AlB2N3 (No. 156) by r2SCAN0 → calculated minimum direct band gap 6.901 eV
Li2Bi2O2SSe (No. 99) by r2SCAN+D3(BJ) → lowest zone-center optical phonon frequency (negative if imaginary) 44.41 1/cm
ordered GaP0.5Sb0.5 (No. 122) by PET-OMAD-S+D3(BJ) (machine-learned potential) → maximum phonon frequency at Γ (simulation cell) 367.2 1/cm
NiSnO3 (R-3), -2.25% uniaxial strain along [11-20] by r2SCAN+rVV10 → net magnetic moment μ 0.40 Bohr magnetons per atom
Si4S7O (P1) by hybrid DFT (HSE06) → lowest zone-center optical phonon frequency (negative if imaginary) 56.41 1/cm
Al5PAs2Sb2 (No. 44) by hybrid DFT (HSE06) → ΔHf -0.48 eV atom⁻¹
MgBi4O8 (P-1) by hybrid DFT (HSE06) → calculated minimum direct band gap 2.131 eV
SrCaCdAsSb (No. 36) by hybrid DFT (HSE06) → calculated Eg 1.19 eV
Ga4P3Sb (Amm2) by PET-MAD-S 1.6+D3(BJ) (machine-learned potential) → lowest zone-center optical phonon frequency (negative if imaginary) 52.17 1/cm, mean κ_lat (T = 300 K) 27.25 W/mK, κl,avg (300 K, no isotope scattering) 28.24 W/mK
CsK2RbAu2P2 (No. 6), biaxial ε∥ = +1%, (001) plane by hybrid DFT (HSE06) → d_max from Rb to its first coordination shell 4.098 Å, strain perpendicular to the (001) plane -1.162 %
Hf3TaPd2Si4 (No. 8) by MACE-MPA-0 (machine-learned potential) → polycrystalline transverse sound velocity 2.999 km/s, elastic Debye temperature θD 393.1 K
SrPdAs (No. 194) by DFT (LDA) (remark: without LO-TO splitting) → highest phonon wavenumber at q = 0 (without LO–TO splitting) 236 1/cm